P₂S₃ (diphosphorus trisulfide) [P2₁/c, monoclinic] by r²SCAN+rVV10 → formation energy -0.19 eV per atom; vs experiment: P2S3 (phase not stated): formation enthalpy -19.2 kcal/mol (relative to white phosphorus)